DFT results

Q: What does r2SCAN+SOC give for monoclinic ordered BaSn₀.₇₅Ge₂.₂₅ (Cm, no. 8) (remark: doubtful: it includes the strain energy of another functional's geometry)?
A: The ΔE_mix vs. I4/mmm BaGe₃ and I4/mmm BaSn₃ is 3.440 meV atom⁻¹.